First-principles data

Calculations on InGa2NAsP (space group #8) with DFT-LDA (remark: doubtful: it includes the strain energy of another functional's geometry) yield a total energy minus that of the Pm configuration in which 67% of pairs are unlike of 6.076 meV per atom.